* BiSb3Se3Te3 (space group Cm): PET-MAD-S 1.6+D3(BJ) (machine-learned potential) (remark: without LO-TO splitting) highest optical phonon frequency at Γ 193 cm^-1
* Ge4MoNb (space group Pmc2_1), Sn on the Ge site (site 1 of 4), 12.5% Sn: PBEsol density of states within about 0.4 eV of the Fermi energy 0.395 states/eV per atom
* Al2CS (space group R3m), (11-20) surface, 3.5 Å film: r²SCAN+D3(BJ) E_vac − E_CBM 2.80 eV
* (010) MnP-type GeNi surface, 3.4 Å film: PBEsol density of states within about 0.4 eV of the Fermi energy 0.668 states/eV per atom
* Bi2Te3 (space group R-3m), free-standing 2D crystal, 1 layer: LDA conduction-band effective mass 0.09 m0
* hexagonal diamond Sn (space group P63/mmc), (0001) surface, 3.8 Å film, hydrogen-capped: r²SCAN E_surf with the bulk solid and H2 molecules as reference states 0.361 J/m²
* Ga4Al2P3As3 (space group Cm): HSE06@PBE computed energy band gap 1.71 eV
* (0001) β-N4Si3 surface (space group P6_3/m), 4.4 Å film: PBEsol+D3(BJ) ionisation energy 5.88 eV
* (0001) K3P surface (space group P6_3/mmc), 19.4 Å film: LDA computed E_g^dir 0.459 eV
* (010) AsIn4P2Sb surface (space group Cm), 10.7 Å film: PBEsol mean nearest-neighbour (NN) spacing 2.580 Å, film thickness (nucleus to nucleus) 9.678 Å, minimum nearest-neighbour distance 2.511 Å
* ordered MoS1.5Te0.5, free-standing 2D crystal: PET-OMAD-S (machine-learned potential) enthalpy of formation -0.78 eV/atom
* CdO3Sn (space group R32), N on the O site (4-fold site), 8.33% N: PBE computed gap between the highest occupied and lowest unoccupied levels 0.000 eV
* Al2GaInN4 (space group Pm), neutral N self-interstitial, 32-atom cell: PBE net μ_spin per cell 1 μB, largest on-site spin moment 0.433 μB
* CuAu-ordered Ga0.5Al0.5N, S on the N site, 1 in 16: revPBE+D3(BJ) (remark: doubtful: it includes the strain energy of another functional's geometry) ΔE_sub 2.11 eV
* (110) half-Heusler PtSbY surface, 11.5 Å film: PBEsol γ_surf 1.32 J/m²
* La3Pb7 (space group Cmmm): PBEsol cell volume per atom 29.5 Å³/atom
* ordered Pt2Ge0.5Si0.5 (space group C2/m), neutral Pt-on-Ge antisite, 24-atom cell: PBE density of states within about 0.4 eV of the Fermi energy 0.414 states/eV per atom
* spinel GeNi2O4: BLYP largest on-site spin moment 1.551 μB [expt.: ordered moment 2.2 μB (cubic, for Ni, 4.2 K)]
* La3Al11 (space group C2/m), neutral Al vacancy (12-fold site), 28-atom cell, La-rich: PBE (remark: doubtful: it includes the strain energy of another functional's geometry) formation energy E_f 0.72 eV
* Hf2S5SeZr, free-standing 2D crystal: HSE06@PBE ionisation energy 6.55 eV
* (100) Al3As3Ga2P2 surface (space group Imm2), 8.0 Å film: PBEsol+D3(BJ) E_vac − E_CBM 4.22 eV
* MoC (space group P63/mmc), (10-10) surface, 5.0 Å film: rVV10 E_vac − E_F 4.76 eV [expt.: MoC (phase not stated): work function 3.8 eV]
* ScAlCl6 (space group R-3): PBE conduction-band effective mass 1.31 m0
* (11-20) Al2P3Sc surface (space group P-6m2), 3.6 Å film: PBEsol (remark: doubtful: it includes the strain energy of another functional's geometry) γ_surf 0.84 J/m²